Calculated properties

Compound; Method; Calculated Eg^dir [eV]; lab value
β-silicon carbide; HSE06; 5.760; smallest direct gap = 6.0 eV (3C, 298 K)